DFT results

rhodium aluminide (RhAl) [Pm-3m], V_Rh–P complex, P coordination: 8 Al + 6 Rh by r2SCAN -> partial charge on phosphorus from Bader analysis -1.59 e, volume of the P atom's Bader basin 19.7 Å3
gas-phase protolysis Ta((CH3)3CN)(N(CH3)2)3 + (CH3)3CNH2 → Ta((CH3)3CNH)((CH3)3CN)(N(CH3)2)2 + HN(CH3)2 by PW6B95-D3(BJ)//ωB97X-D3(BJ) (remark: the same calculation in ωB97M-V missed its lab check on transition metals' reaction enthalpies) -> 298 K reaction enthalpy -2.8 kJ/mol
amorphous In-Ga-Zn-O (In:Ga:Zn = 1:1:2), O atom (bonded to 2 In and 2 Zn; 2.46 Å from the defect) at an O vacancy with one H 2.1 Å away (charge -1; as H on metal; the missing O was bonded to 1 Ga and 3 Zn; the metals nearest to the vacant site are Ga at 1.5 Å, Zn at 1.7 Å, Zn at 1.8 Å, Zn at 2.0 Å and Zn at 3.3 Å) by r2SCAN (remark: not checked against measurements; a learned potential made the glass; it may ionize in a larger cell; metals trap two of the electrons, and in HSE06 such forms are almost never as stable as charge +1; without the cell's charged background, about 0.2 eV higher per unit of positive charge; with the core hole its sign may differ) -> O 1s binding energy shift in the initial-state approximation, relative to the O mean in the pristine film -0.10 eV, initial-state ΔBE(O 1s) vs. the same atom without the defect -0.18 eV
Pt3Ti [Pm-3m], decohesion between adjacent (100) planes, L1₂, split between a mixed Pt+Ti plane and a pure Pt plane 1.96 Å apart by PBEsol on rescaled r²SCAN geometries (remark: not checked against measurements) -> relaxed work of separation W_sep in the 1×1 surface cell (both surfaces combined) 4.98 J/m², ideal work of separation W_sep to create two unrelaxed surfaces 5.24 J/m², ideal cleavage strength (rigid separation, estimated at the opening where the r2SCAN stress peaks) 36.8 GPa